{"compound": "IrCu2O5", "space_group": "#15", "method": "r2SCAN meta-GGA", "elastic tensor component C44 [GPa]": 54.8, "elastic tensor component C55 [GPa]": 83.3, "elastic tensor component C66 [GPa]": 46.3, "elastic tensor component C15 [GPa]": 37.8, "elastic tensor component C25 [GPa]": 21.4, "elastic tensor component C35 [GPa]": -5.2}
{"compound": "ericlaxmanite (Cu4O9As2)", "method": "r²SCAN+U", "energy above the convex hull [meV/atom]": 10, "crystal density [g/cm³]": 5.02}
{"compound": "AgMg2Sc", "space_group": "#139", "method": "r2SCAN meta-GGA", "volume-specific absorption cross-section σ_abs/V of a small sphere in H₂O (400–700 nm) [μm²/μm³]": 22, "volume-specific absorption cross-section σ_abs/V of a small sphere in H₂O (700–1350 nm) [μm²/μm³]": 5.6}
{"compound": "NbNaOBr4", "space_group": "#5", "method": "HSE06 hybrid DFT", "calculated direct band gap [eV]": 2.63, "calculated band gap with SOC [eV]": 2.54}
{"compound": "Na2AgCeBr8", "space_group": "P-1", "method": "r²SCAN+rVV10 shifted to the HSE06 gap", "calculated absorption edge offset above Eg [eV]": 0.09, "direct absorption edge (α = 10 μm⁻¹) [eV]": 2.18, "α_direct at λ = 589 nm [per μm]": 5.6, "ideal solar cell efficiency for a 0.5 μm thick absorber with direct absorption only [%]": 25.6}
{"compound": "RuLiO2", "space_group": "#58", "method": "r2SCAN meta-GGA", "cell volume per atom [Å³/atom]": 8.7}
{"compound": "TiCe2Na3S6", "space_group": "#12", "method": "r2SCAN meta-GGA", "electron effective mass [m0]": 3.80}
{"compound": "NiPd3Zn12", "space_group": "P4/mmm", "method": "r2SCAN meta-GGA", "average partial charge on nickel by Bader partitioning [e]": -0.29, "average partial charge on palladium by Bader partitioning [e]": -0.64, "average partial charge on zinc by Bader partitioning [e]": 0.19}
{"compound": "Ni12VSc3", "space_group": "#123", "method": "r2SCAN meta-GGA", "Sc 3d electron count per atom (filled states)": 2.1, "centroid of the occupied Sc 3d PDOS (EF = 0) [eV]": -2.58, "V 3d electron count per atom (filled states)": 3.9, "centroid of the occupied V 3d PDOS (EF = 0) [eV]": -2.80, "Ni 3d electron count per atom (filled states)": 8.9, "centroid of the occupied Ni 3d PDOS (EF = 0) [eV]": -1.96}
{"compound": "W2Te3Se", "space_group": "#187", "method": "r²SCAN+rVV10", "E_form [eV per atom]": -0.19}
{"compound": "Pt2RuZr", "space_group": "#123", "method": "r2SCAN meta-GGA", "N(EF) [per eV per atom]": 0.62}
{"compound": "Ca5Al2Ge2N8", "space_group": "Pbcn", "method": "r²SCAN shifted to the HSE06 gap", "refractive index along the a axis at 589 nm": 2.25, "refractive index nb at 589 nm": 2.31, "refractive index at 589 nm for light polarized along c": 2.27}
{"compound": "CaSr3N2", "space_group": "#12", "method": "r²SCAN+rVV10", "elastic tensor component C46 [GPa]": -12.6}
{"compound": "Cu3SbSe4", "space_group": "#31", "method": "r2SCAN meta-GGA", "Drude plasma energy ħΩ_p [eV]": 1.00, "rms electron group velocity at EF [×10⁵ m/s]": 1.87, "resistivity–mean free path product (ρλ) [×10⁻¹⁶ Ω m²]": 98.0, "lowest plasma frequency ωp [eV]": 0.82, "maximum plasma energy ħω_p [eV]": 1.18, "best-axis ρλ [×10⁻¹⁶ Ω m²]": 73.7}
{"compound": "Y5CuTe4", "space_group": "I4/m", "method": "r²SCAN+rVV10", "average QTAIM atomic volume of Y [Å3]": 17.3, "average QTAIM atomic volume of Cu [Å3]": 33.9, "average QTAIM atomic volume of Te [Å3]": 40.0}
{"compound": "Ba6RhPtAu", "space_group": "P-31c", "method": "r2SCAN meta-GGA", "bulk modulus B [GPa]": 20}
{"compound": "PtF3", "space_group": "#148", "method": "r²SCAN shifted to the HSE06 gap", "calculated absorption edge offset above Eg [eV]": 0.34, "direct absorption edge (α = 10 μm⁻¹) [eV]": 2.82, "α_direct at λ = 589 nm [per μm]": 0.00, "ideal solar cell efficiency for a 0.5 μm thick absorber with direct absorption only [%]": 6.3}
{"compound": "AuNiCa", "space_group": "#74", "method": "r2SCAN meta-GGA", "spectral reflectance R(λ) at 450 nm [%]": 57, "spectral reflectance R(λ) at 550 nm [%]": 59, "spectral reflectance R(λ) at 633 nm [%]": 61, "spectral reflectance R(λ) at 650 nm [%]": 62}
{"compound": "TaInSr2O6", "space_group": "#87", "method": "r2SCAN meta-GGA", "conduction-band density-of-states effective mass [m0]": 1.1, "effective density of states in the conduction band at 300 K [cm^-3]": 2.7e+19, "splitting between the lowest and second-lowest conduction bands [eV]": 0.20, "hole mass [m0]": 2.7, "effective hole mass for density of states calculations [m0]": 9.9, "valence band effective density of states Nv at 300 K [cm^-3]": 7.8e+20}
{"compound": "Mn2Bi3O7", "space_group": "#4", "method": "r²SCAN+U", "bulk modulus B [GPa]": 49}
{"compound": "RhCoTi2", "space_group": "#123", "method": "r2SCAN meta-GGA", "absorptive part of the interband relative permittivity at 0.5 eV": 48, "absorptive part of the interband relative permittivity at 0.75 eV": 39, "absorptive part of the interband relative permittivity at 1 eV": 29, "absorptive part of the interband relative permittivity at 1.25 eV": 22, "absorptive part of the interband relative permittivity at 1.5 eV": 16, "absorptive part of the interband relative permittivity at 2 eV": 18}
{"compound": "PtSeO3", "space_group": "#11", "method": "r²SCAN+rVV10", "elastic tensor component C46 [GPa]": 6.4}
{"compound": "PtTeSe", "space_group": "#156", "method": "r²SCAN+rVV10", "ħω_p (intraband, unscreened) [eV]": 3.17, "position of the lowest plasmon resonance [eV]": 20.34, "solar absorptance of an opaque sample [%]": 42, "T_lum (film thickness 10 nm) [%]": 16, "bandwidth of hyperbolic dispersion [eV]": 0.00, "mean interband ε″ (800–2500 nm)": 32}
{"compound": "Ga6CuCa2", "space_group": "#164", "method": "r2SCAN meta-GGA", "shortest Cu–Ga bond length [Å]": 2.57, "shortest Ca–Ga bond length [Å]": 3.09}